First-principles data

1. NdMnReO₆ (P2₁): r²SCAN cell volume per atom 13.0 Å3/atom
2. Ti₇Ru₂B₂ (Cmmm): r²SCAN cell volume per atom 13.8 Å3/atom